trigonal WMoPtAl9 in P312, No. 149
functional: PBEsol
elastic stiffness constant C33: 286.0 GPa
elastic stiffness constant C44: 95.90 GPa
Poisson's ratio from the Hill-averaged bulk and shear moduli: 0.308
v_L (polycrystal): 5.870 km/s
transverse sound velocity v_t of the polycrystalline aggregate: 3.094 km/s
Debye temperature Θ_D from the average sound velocity: 417.2 K

trigonal Sn2TeS6 in P-31m, No. 162
functional: rVV10
elastic stiffness constant C33: 31.15 GPa
elastic stiffness constant C44: 9.63 GPa
Poisson's ratio from the Hill-averaged bulk and shear moduli: 0.276

Ba4MgSn in P4/mmm
functional: PBEsol
elastic stiffness constant C33: 14.60 GPa
elastic stiffness constant C44: 11.15 GPa
Poisson's ratio from the Hill-averaged bulk and shear moduli: 0.278

Y6Cd2AlIn3 in I4mm
functional: PBEsol
elastic stiffness constant C33: 81.94 GPa
elastic stiffness constant C44: 55.00 GPa
Poisson's ratio from the Hill-averaged bulk and shear moduli: 0.296
v_L (polycrystal): 4.125 km/s
transverse sound velocity v_t of the polycrystalline aggregate: 2.219 km/s
Debye temperature Θ_D from the average sound velocity: 252.5 K

tetragonal Hf6MoWCo4 in I4/mmm, No. 139
functional: PBEsol
elastic stiffness constant C33: 284.9 GPa
elastic stiffness constant C44: 54.58 GPa
Poisson's ratio from the Hill-averaged bulk and shear moduli: 0.346
v_L (polycrystal): 4.339 km/s
transverse sound velocity v_t of the polycrystalline aggregate: 2.104 km/s
Debye temperature Θ_D from the average sound velocity: 279.3 K

rhombohedral ZnLaLuSiO6 in R3, No. 146
functional: PBEsol
elastic stiffness constant C33: 282.8 GPa
elastic stiffness constant C44: 60.10 GPa
Poisson's ratio from the Hill-averaged bulk and shear moduli: 0.310
v_L (polycrystal): 5.875 km/s
transverse sound velocity v_t of the polycrystalline aggregate: 3.085 km/s
Debye temperature Θ_D from the average sound velocity: 464.7 K

trigonal IrPt2Al2 in P-3m1, No. 164
functional: vdW-DF-cx
elastic stiffness constant C33: 291.2 GPa
elastic stiffness constant C44: 65.91 GPa
Poisson's ratio from the Hill-averaged bulk and shear moduli: 0.324
v_L (polycrystal): 4.543 km/s
transverse sound velocity v_t of the polycrystalline aggregate: 2.317 km/s
Debye temperature Θ_D from the average sound velocity: 311.0 K

trigonal Mg3Sn3S4Se2 in P3m1, No. 156
functional: r2SCAN
elastic stiffness constant C33: 111.8 GPa
elastic stiffness constant C44: 42.22 GPa
Poisson's ratio from the Hill-averaged bulk and shear moduli: 0.282
v_L (polycrystal): 4.799 km/s
transverse sound velocity v_t of the polycrystalline aggregate: 2.643 km/s
Debye temperature Θ_D from the average sound velocity: 312.9 K

tetragonal Zr2Ta2Rh in I4/mmm, No. 139
functional: PBEsol
elastic stiffness constant C33: 238.0 GPa
elastic stiffness constant C44: 62.75 GPa
direction-averaged Drude plasma frequency: 4.676 eV
Drude plasma frequency for light polarized in the basal plane: 5.274 eV
Drude ħω_p (c-axis component): 3.160 eV
direction-averaged ρλ: 9.175 10⁻¹⁶ Ω m²

SrMgAg2Si2 in P-3m1
functional: HSE06
elastic stiffness constant C33: 89.88 GPa
elastic stiffness constant C44: 26.83 GPa
Poisson's ratio from the Hill-averaged bulk and shear moduli: 0.268
v_L (polycrystal): 4.659 km/s
transverse sound velocity v_t of the polycrystalline aggregate: 2.624 km/s
Debye temperature Θ_D from the average sound velocity: 315.8 K

tetragonal La2W4PbSiGe2C2 in I4mm, No. 107
functional: PBEsol
elastic stiffness constant C33: 237.8 GPa
elastic stiffness constant C44: 74.58 GPa
ω_max(Γ) of the simulation cell: 710.7 cm-1
E_mix (ref. La2W4SiGe3C2 and La2W4Pb3SiC2, both I4mm): -0.930 meV per atom
Poisson's ratio from the Hill-averaged bulk and shear moduli: 0.262
v_L (polycrystal): 5.077 km/s

tetragonal SrScIn in P4/nmm, No. 129
functional: PBEsol
elastic stiffness constant C33: 53.74 GPa
elastic stiffness constant C44: 17.70 GPa
direction-averaged Drude plasma frequency: 1.545 eV
Drude plasma frequency for light polarized in the basal plane: 1.556 eV
Drude ħω_p (c-axis component): 1.522 eV
direction-averaged ρλ: 53.80 10⁻¹⁶ Ω m²

trigonal HfTiSe2Te2 in P-3m1, No. 164
functional: BEEF-vdW
elastic stiffness constant C33: 21.48 GPa
elastic stiffness constant C44: 8.50 GPa
Poisson's ratio from the Hill-averaged bulk and shear moduli: 0.187

hexagonal SrSe in P63/mmc, No. 194
functional: LDA
elastic stiffness constant C33: 106.8 GPa
elastic stiffness constant C44: 32.61 GPa
Poisson's ratio from the Hill-averaged bulk and shear moduli: 0.256
v_L (polycrystal): 4.281 km/s
transverse sound velocity v_t of the polycrystalline aggregate: 2.452 km/s
Debye temperature Θ_D from the average sound velocity: 263.1 K

trigonal Pt3SSe3Te2 in P3m1, No. 156
functional: rev-vdW-DF2
elastic stiffness constant C33: 30.09 GPa
elastic stiffness constant C44: 18.93 GPa
Poisson's ratio from the Hill-averaged bulk and shear moduli: 0.262

tetragonal Mg6AgGa in I4/mmm, No. 139
functional: PBEsol
elastic stiffness constant C33: 57.81 GPa
elastic stiffness constant C44: 24.77 GPa
Poisson's ratio from the Hill-averaged bulk and shear moduli: 0.302
v_L (polycrystal): 4.692 km/s
transverse sound velocity v_t of the polycrystalline aggregate: 2.498 km/s
Debye temperature Θ_D from the average sound velocity: 304.3 K

hexagonal LiRuAs in P-62m, No. 189
functional: PBEsol
elastic stiffness constant C33: 107.4 GPa
elastic stiffness constant C44: 65.40 GPa
Poisson's ratio from the Hill-averaged bulk and shear moduli: 0.318
v_L (polycrystal): 5.182 km/s
transverse sound velocity v_t of the polycrystalline aggregate: 2.679 km/s
Debye temperature Θ_D from the average sound velocity: 371.7 K

hexagonal CaAuSb in P63mc, No. 186
functional: LDA
elastic stiffness constant C33: 87.36 GPa
elastic stiffness constant C44: 44.17 GPa
Poisson's ratio from the Hill-averaged bulk and shear moduli: 0.287
v_L (polycrystal): 3.756 km/s
transverse sound velocity v_t of the polycrystalline aggregate: 2.051 km/s
Debye temperature Θ_D from the average sound velocity: 239.8 K

tetragonal CaAg2GaGe in I4mm, No. 107
functional: r2SCAN
elastic stiffness constant C33: 107.2 GPa
elastic stiffness constant C44: 27.25 GPa
Poisson's ratio from the Hill-averaged bulk and shear moduli: 0.347
v_L (polycrystal): 4.003 km/s
transverse sound velocity v_t of the polycrystalline aggregate: 1.936 km/s
Debye temperature Θ_D from the average sound velocity: 237.1 K

trigonal HfTa3CN3 in P3m1, No. 156
functional: PBEsol
elastic stiffness constant C33: 615.9 GPa
elastic stiffness constant C44: 148.2 GPa
Poisson's ratio from the Hill-averaged bulk and shear moduli: 0.269
v_L (polycrystal): 6.203 km/s
transverse sound velocity v_t of the polycrystalline aggregate: 3.490 km/s
Debye temperature Θ_D from the average sound velocity: 523.5 K

tetragonal MgCd2Sn in P4/mmm, No. 123
functional: r2SCAN
elastic stiffness constant C33: 78.14 GPa
elastic stiffness constant C44: 8.99 GPa
Poisson's ratio from the Hill-averaged bulk and shear moduli: 0.397
v_L (polycrystal): 3.194 km/s
transverse sound velocity v_t of the polycrystalline aggregate: 1.318 km/s
Debye temperature Θ_D from the average sound velocity: 157.1 K

rhombohedral Na2CuSnCl6 in R3, No. 146
functional: PBEsol
elastic stiffness constant C33: 49.47 GPa
elastic stiffness constant C44: 12.16 GPa
Poisson's ratio from the Hill-averaged bulk and shear moduli: 0.351
v_L (polycrystal): 3.980 km/s
transverse sound velocity v_t of the polycrystalline aggregate: 1.907 km/s
Debye temperature Θ_D from the average sound velocity: 223.0 K

rhombohedral PdHgF6 in R-3, No. 148
functional: PBEsol
elastic stiffness constant C33: 52.77 GPa
elastic stiffness constant C44: 21.45 GPa
Poisson's ratio from the Hill-averaged bulk and shear moduli: 0.313
v_L (polycrystal): 2.595 km/s
transverse sound velocity v_t of the polycrystalline aggregate: 1.353 km/s
Debye temperature Θ_D from the average sound velocity: 186.8 K

hexagonal Zr6GaZn in P-6m2, No. 187
functional: PBEsol
elastic stiffness constant C33: 173.8 GPa
elastic stiffness constant C44: 46.94 GPa
Poisson's ratio from the Hill-averaged bulk and shear moduli: 0.330
v_L (polycrystal): 4.728 km/s
transverse sound velocity v_t of the polycrystalline aggregate: 2.380 km/s
Debye temperature Θ_D from the average sound velocity: 293.3 K